Calculated properties

reaction Ru(acac)(CO)2* → Ru(acac)(CO)* + CO* on Al-terminated RuAl(100), acac: acetylacetonate by harmonic transition-state theory on rev-vdW-DF2 (remark: this method missed its lab check on barriers) -> log10 of the forward rate constant in s⁻¹ at 200 °C -3.6, log10 of the forward rate constant in s⁻¹ at 300 °C -0.6, log10 of the forward rate constant in s⁻¹ at 400 °C 1.5, lg(k_rev/s⁻¹) at 300 °C, site-normalised, unit coverages 6.6
the reaction Co(tmeda)Cl2* + SiI3* → Co(tmeda)Cl* + SiClI3* on Si-terminated CoSi2(111), tmeda: tetramethylethylenediamine by harmonic transition-state theory on optB88-vdW//rev-vdW-DF2 (remark: the same calculation in rev-vdW-DF2 missed its lab check on barriers; close to its periodic image, so may depend on the cell's size; the path may rise further; the barrier may be far too high, as the path may not begin at the reactant's lowest pose; only an estimate, as no saddle converged) -> log10(kf/s⁻¹) at 200 °C, per site at unit coverages -3.3, log10(kf/s⁻¹) at 300 °C, per site at unit coverages -0.7, log10(kf/s⁻¹) at 400 °C, per site at unit coverages 1.0, lg(k_rev/s⁻¹) at 300 °C, site-normalised, unit coverages 2.4
surface reaction Ru(C2H5)* + H* = Ru* + C2H6* on the (10-11) facet of Ru by harmonic transition-state theory on optB88-vdW//rev-vdW-DF2 (remark: the same calculation in rev-vdW-DF2 missed its lab check on barriers; the saddle is only one stage's, and another may be higher; DFT didn't follow the whole path) -> log10(kf/s⁻¹) at 200 °C, per site at unit coverages 2.3, log10(kf/s⁻¹) at 300 °C, per site at unit coverages 4.2, log10(kf/s⁻¹) at 400 °C, per site at unit coverages 5.6, lg(k_rev/s⁻¹) at 300 °C, site-normalised, unit coverages 8.8
surface reaction CH3N(CH)CH2(ads) + O(ads) → CH3N(C)CH2(ads) + OH(ads) on Mo(110) by harmonic transition-state theory on RPBE//rev-vdW-DF2 -> log10(kf/s⁻¹) at 200 °C, per site at unit coverages 1.4, log10(kf/s⁻¹) at 300 °C, per site at unit coverages 3.4, log10(kf/s⁻¹) at 400 °C, per site at unit coverages 4.8, lg(k_rev/s⁻¹) at 300 °C, site-normalised, unit coverages 10.1
CH3(ads) → CH2(ads) + H(ads) on Si-terminated NbSi2(10-12) by harmonic transition-state theory on r²SCAN+rVV10//rev-vdW-DF2 (remark: the same calculation in rev-vdW-DF2 missed its lab check on barriers; the barrier may be too low, as DFT didn't follow the whole path) -> log10 of the forward rate constant in s⁻¹ at 200 °C 4.1, log10 of the forward rate constant in s⁻¹ at 300 °C 5.6, log10 of the forward rate constant in s⁻¹ at 400 °C 6.7, lg(k_rev/s⁻¹) at 300 °C, site-normalised, unit coverages 5.6
reaction Rh(chd)* → Rh(cyclo[CH2CHCHCHCHCH])* + H* on Rh(211), chd: 1,3-cyclohexadiene by harmonic transition-state theory on optB88-vdW//rev-vdW-DF2 (remark: the same calculation in rev-vdW-DF2 missed its lab check on barriers) -> log10 of the forward rate constant in s⁻¹ at 200 °C 9.7, log10 of the forward rate constant in s⁻¹ at 300 °C 10.3, log10 of the forward rate constant in s⁻¹ at 400 °C 10.7, lg(k_rev/s⁻¹) at 300 °C, site-normalised, unit coverages 6.5
HCN(ads) → CN(ads) + H(ads) on hexagonal MoSi2(10-11) (Si termination) by harmonic transition-state theory on r²SCAN+rVV10//rev-vdW-DF2 (remark: the same calculation in rev-vdW-DF2 missed its lab check on barriers; the surface itself rearranges; no saddle, as the path falls straight to the products) -> log10 of the forward rate constant in s⁻¹ at 200 °C 2.1, log10 of the forward rate constant in s⁻¹ at 300 °C 4.4, log10 of the forward rate constant in s⁻¹ at 400 °C 6.0, lg(k_rev/s⁻¹) at 300 °C, site-normalised, unit coverages 5.0, log10 of the reactive sticking probability at 300 °C 0.0
AlF2(a) → AlF(a) + F(a) on the Ir(111) facet by harmonic transition-state theory on rev-vdW-DF2 (remark: this method missed its lab check on barriers) -> log10 of the forward rate constant in s⁻¹ at 200 °C -0.8, log10 of the forward rate constant in s⁻¹ at 300 °C 1.5, log10 of the forward rate constant in s⁻¹ at 400 °C 3.1, lg(k_rev/s⁻¹) at 300 °C, site-normalised, unit coverages 10.9
the reaction SiF(CH3)2* → SiFCH3* + CH3* on W(110) by harmonic transition-state theory on r²SCAN+rVV10//rev-vdW-DF2 (remark: the same calculation in rev-vdW-DF2 missed its lab check on barriers) -> log10 of the forward rate constant in s⁻¹ at 200 °C 7.8, log10 of the forward rate constant in s⁻¹ at 300 °C 8.7, log10 of the forward rate constant in s⁻¹ at 400 °C 9.3, lg(k_rev/s⁻¹) at 300 °C, site-normalised, unit coverages 3.4
cyclo[CH(SiI2)CHCHCHCH]* → C5H5* + SiI2* on the Si-terminated (011) surface of MnP-type RhSi (b < a < c) by harmonic transition-state theory on optB88-vdW//rev-vdW-DF2 (remark: the same calculation in rev-vdW-DF2 missed its lab check on barriers) -> log10 of the forward rate constant in s⁻¹ at 200 °C 2.9, log10 of the forward rate constant in s⁻¹ at 300 °C 4.8, log10 of the forward rate constant in s⁻¹ at 400 °C 6.1, lg(k_rev/s⁻¹) at 300 °C, site-normalised, unit coverages 8.4
CH3C(CH2)NH(a) → CH3C(CH2)N(a) + H(a) on the Cu(111) facet by harmonic transition-state theory on r²SCAN+rVV10//rev-vdW-DF2 (remark: the same calculation in rev-vdW-DF2 missed its lab check on barriers) -> log10 of the forward rate constant in s⁻¹ at 200 °C -2.6, log10 of the forward rate constant in s⁻¹ at 300 °C 0.1, log10 of the forward rate constant in s⁻¹ at 400 °C 2.0, lg(k_rev/s⁻¹) at 300 °C, site-normalised, unit coverages 3.0
reaction HMe-amd* → Me-amd* + H* on Al/Ni-terminated NiAl(110), HMe-amd: N,N'-dimethylacetamidine, Me-amd: N,N'-dimethylacetamidinate by harmonic transition-state theory on r²SCAN+rVV10//rev-vdW-DF2 (remark: the same calculation in rev-vdW-DF2 missed its lab check on barriers) -> log10 of the forward rate constant in s⁻¹ at 200 °C 9.4, log10 of the forward rate constant in s⁻¹ at 300 °C 10.3, log10 of the forward rate constant in s⁻¹ at 400 °C 11.0, lg(k_rev/s⁻¹) at 300 °C, site-normalised, unit coverages 4.6, log10 of the reactive sticking probability at 300 °C 0.0
AlHI2(ads) → AlI2(ads) + H(ads) on Al-terminated Al3Ti(110) by harmonic transition-state theory on r²SCAN+rVV10//rev-vdW-DF2 (remark: the same calculation in rev-vdW-DF2 missed its lab check on barriers) -> log10 of the forward rate constant in s⁻¹ at 200 °C 9.1, log10 of the forward rate constant in s⁻¹ at 300 °C 9.9, log10 of the forward rate constant in s⁻¹ at 400 °C 10.5, lg(k_rev/s⁻¹) at 300 °C, site-normalised, unit coverages 10.0, log10 of the reactive sticking probability at 300 °C 0.0
the reaction PF* → F* + P* on Co(0001) by harmonic transition-state theory on RPBE//rev-vdW-DF2 -> log10 of the forward rate constant in s⁻¹ at 200 °C 4.6, log10 of the forward rate constant in s⁻¹ at 300 °C 6.1, log10 of the forward rate constant in s⁻¹ at 400 °C 7.2, lg(k_rev/s⁻¹) at 300 °C, site-normalised, unit coverages 6.1
the reaction C2H2* → CHC* + H* on Pt(111) by harmonic transition-state theory on optB88-vdW//rev-vdW-DF2 (remark: the same calculation in rev-vdW-DF2 missed its lab check on barriers) -> log10 of the forward rate constant in s⁻¹ at 200 °C 0.0, log10 of the forward rate constant in s⁻¹ at 300 °C 2.3, log10 of the forward rate constant in s⁻¹ at 400 °C 4.0, lg(k_rev/s⁻¹) at 300 °C, site-normalised, unit coverages 7.1, log10 of the reactive sticking probability at 300 °C 0.0
CH3C(CH2)CH3* → CH3C(CH2)CH2* + H* on the Al-terminated θ-CuAl2(001) surface by harmonic transition-state theory on r²SCAN+rVV10//rev-vdW-DF2 (remark: the same calculation in rev-vdW-DF2 missed its lab check on barriers) -> log10 of the forward rate constant in s⁻¹ at 200 °C 1.2, log10 of the forward rate constant in s⁻¹ at 300 °C 3.4, log10 of the forward rate constant in s⁻¹ at 400 °C 5.0, lg(k_rev/s⁻¹) at 300 °C, site-normalised, unit coverages 5.2, log10 of the reactive sticking probability at 300 °C -4.2
the reaction SiF4* → SiF3* + F* on Si-terminated C54-TiSi2(111) by harmonic transition-state theory on r²SCAN+rVV10//rev-vdW-DF2 (remark: the same calculation in rev-vdW-DF2 missed its lab check on barriers; DFT didn't follow the whole path) -> log10 of the forward rate constant in s⁻¹ at 200 °C 3.0, log10 of the forward rate constant in s⁻¹ at 300 °C 4.5, log10 of the forward rate constant in s⁻¹ at 400 °C 5.6, lg(k_rev/s⁻¹) at 300 °C, site-normalised, unit coverages 4.4, log10 of the reactive sticking probability at 300 °C -8.6
reaction chain-C6* → CCCCC* + C* on Si-terminated IrSi(011) (axes b < a < c), chain-C6: a chain of bare carbon atoms by harmonic transition-state theory on optB88-vdW//rev-vdW-DF2 (remark: the same calculation in rev-vdW-DF2 missed its lab check on barriers) -> log10 of the forward rate constant in s⁻¹ at 200 °C -10.4, log10 of the forward rate constant in s⁻¹ at 300 °C -6.4, log10 of the forward rate constant in s⁻¹ at 400 °C -3.6, lg(k_rev/s⁻¹) at 300 °C, site-normalised, unit coverages 5.8
AlH(acac)(a) → AlH(a) + acac(a) on nickel(111), acac: acetylacetonate by harmonic transition-state theory on optB88-vdW//rev-vdW-DF2 (remark: the same calculation in rev-vdW-DF2 missed its lab check on barriers; only an estimate, as no saddle converged; further bonds break past the saddle) -> log10 of the forward rate constant in s⁻¹ at 200 °C -11.5, log10 of the forward rate constant in s⁻¹ at 300 °C -7.4, log10 of the forward rate constant in s⁻¹ at 400 °C -4.5, lg(k_rev/s⁻¹) at 300 °C, site-normalised, unit coverages 6.8
surface dissociation step CHCCHCC* + * → CCCHCC* + H* on Al/Rh-terminated RhAl(110) by harmonic transition-state theory on optB88-vdW//rev-vdW-DF2 (remark: the same calculation in rev-vdW-DF2 missed its lab check on barriers) -> log10 of the forward rate constant in s⁻¹ at 200 °C 3.7, log10 of the forward rate constant in s⁻¹ at 300 °C 5.4, log10 of the forward rate constant in s⁻¹ at 400 °C 6.6, lg(k_rev/s⁻¹) at 300 °C, site-normalised, unit coverages 6.3
reaction Ir(cyclo[CH2CH2CHCHCH2CHCHCH])(EtCp)* → Ir(EtCp)* + cyclo[CH2CH2CHCHCH2CHCHCH]* on Al/Ir-terminated IrAl(110) by harmonic transition-state theory on RPBE//rev-vdW-DF2 -> log10 of the forward rate constant in s⁻¹ at 200 °C 8.0, log10 of the forward rate constant in s⁻¹ at 300 °C 8.9, log10 of the forward rate constant in s⁻¹ at 400 °C 9.6, lg(k_rev/s⁻¹) at 300 °C, site-normalised, unit coverages 0.4